crystal, symmetry, system, method, result
gaseous Mg(O2CH), -, name: (formato)magnesium, ωB97X-D3(BJ), magnesium–oxygen distance (centre to ligand) 2.057 Å; θ_O-Mg-O 65 °
gaseous Mg(thd)2, -, "thd: 2,2,6,6-tetramethyl-3,5-heptanedionato", PBE0-D3(BJ), Mg-O bond length (central atom to ligand) 1.936 Å; IAO partial charge of the central Mg atom 1.66 e; Bader partial charge on the Mg centre 1.77 e
gaseous Mg(OH)2, -, name: dihydroxomagnesium, ωB97X-D3(BJ), magnesium–oxygen distance (centre to ligand) 1.765 Å; θ_O-Mg-O 179 °
Cu, Fm-3m, "interstitial O paired with Mg substituting for Cu, 108 atoms in the defect-free supercell", DFT (r2SCAN), pair separation r(Mg–O) for the most stable structure identified 1.90 Å